an isolated pair of neutral Ar and Pd atoms, lowest electronic state found, relative to the separate atoms by scalar-relativistic CCSD(T) (remark: not checked against measurements) -> interaction energy at a separation of 0.3 Å 5844.9 eV, interaction energy at a separation of 0.35 Å 4019.9 eV, interaction energy at a separation of 0.4 Å 2797.4 eV, interaction energy at a separation of 0.45 Å 2011.9 eV, interaction energy at a separation of 0.5 Å 1486.6 eV, interaction energy at a separation of 0.6 Å 863.5 eV